Calculated properties

r2SCAN+rVV10 predicts that BaLaAgS3 [Cmcm] has a shear modulus G of 22.2 GPa, a Young modulus of 58.3 GPa, a Poisson ratio (ν) of 0.31, a ρ_calc of 5.14 g cm⁻³, a bulk modulus B of 50.9 GPa and an A_U of 2.6.